## As3 B4 Ga1 P1 Sb1 [No. 1], -2% equibiaxial strain in (100)
r2SCAN results
d_max from Sb to its first coordination shell: 2.284 Å
out-of-plane strain ε⊥ for the (100) orientation: 0.846 %

## K2 S1 Sb2 Se3 [No. 1], at 4 GPa
HSE06 results
d_max from Sb to its first coordination shell: 2.868 Å
relative volume change: -18.99 %

## Al1 B8 In1 P6 Sb4 [No. 6], under uniaxial strain of +1% in the [010] direction
HSE06 results
d_max from Sb to its first coordination shell: 2.256 Å
average transverse strain: -0.151 %

## Zn3Sb2 [C2/m], +1.2% biaxial strain in the (010) plane
r2SCAN results
d_max from Sb to its first coordination shell: 3.526 Å
out-of-plane strain ε⊥ for the (010) orientation: -0.573 %

## Bi2Sb4SeTe8 [Cm], +1.2% biaxial strain in the (001) plane
HSE06+D3 results
d_max from Sb to its first coordination shell: 3.221 Å
out-of-plane strain ε⊥ for the (001) orientation: -1.360 %

## chalcostibite CuSbS₂, under uniaxial strain of -1.2% in the [010] direction
HSE06 results
d_max from Sb to its first coordination shell: 2.559 Å
average transverse strain: 0.288 %

## In6PBi2Sb3 [Cm], +1% uniaxial strain along [001]
r2SCAN results
d_max from Sb to its first coordination shell: 2.928 Å
average transverse strain: -0.295 %

## stibnite Sb2S3 [Pnma], -0.75% uniaxial strain along [001]
r²SCAN+D3(BJ) results
d_max from Sb to its first coordination shell: 2.839 Å
average transverse strain: 0.188 %

## MoPSb [Cmc21], -0.8% biaxial strain in the (100) plane
r2SCAN results
d_max from Sb to its first coordination shell: 2.785 Å
out-of-plane strain ε⊥ for the (100) orientation: 0.562 %

## Au6 In1 Sb1 [No. 25], under uniaxial strain of +1.5% in the [100] direction
r2SCAN results
d_max from Sb to its first coordination shell: 3.059 Å

## Ag1 Sb1 Se1 [No. 62], under uniaxial strain of -0.8% in the [001] direction
HSE06 results
d_max from Sb to its first coordination shell: 2.886 Å

## Al5 As1 P2 Sb2 [No. 44], at 1.5 GPa
HSE06 results
d_max from Sb to its first coordination shell: 2.597 Å
relative volume change: -1.982 %

## Ge1 Hg2 P1 Sb3 Sn1 [No. 1], at 2 GPa
PBEsol results
d_max from Sb to its first coordination shell: 2.815 Å
relative volume change: -3.684 %

## Ba3 Cu4 Sb4 [No. 12], at 4 GPa
r2SCAN results
d_max from Sb to its first coordination shell: 2.733 Å
relative volume change: -6.509 %

## P5 Sb1 [No. 8], -4.5% equibiaxial strain in (001)
r²SCAN+D3(BJ) results
d_max from Sb to its first coordination shell: 2.850 Å
out-of-plane strain ε⊥ for the (001) orientation: 2.258 %

## Cl6 N1 S2 Sb1 [No. 71]
HSE06+D3 results
d_max from Sb to its first coordination shell: 2.384 Å

## Ni6Pd2Sn3Sb [Pmm2]
r2SCAN results
d_max from Sb to its first coordination shell: 2.923 Å

## In3PAsSb [Pm], -2.4% uniaxial strain along [100]
r2SCAN results
d_max from Sb to its first coordination shell: 2.810 Å
average transverse strain: 0.671 %